Simulation summary

HSE06 gives As on In's site in zinc-blende InSb (F-43m) a distance from the As atom to its nearest neighbour, Sb (charge +2) of 2.74 Å and a displacement of the As atom from the lattice site (charge +2) of 0.00 Å. HSE06 gives an As-on-Al substitution in zinc-blende aluminium antimonide a distance from the As atom to its nearest neighbour, Sb (charge +2) of 2.71 Å and a displacement of the As atom from the lattice site (charge +2) of 0.05 Å.